Computed values

monoclinic CoTeO4 in No. 14
functional: r2SCAN+U
single-axis rms displacement u_rms (Co, 298 K): 0.069 Å
single-axis rms displacement u_rms (Te, 298 K): 0.051 Å
single-axis rms displacement u_rms (O, 298 K): 0.076 Å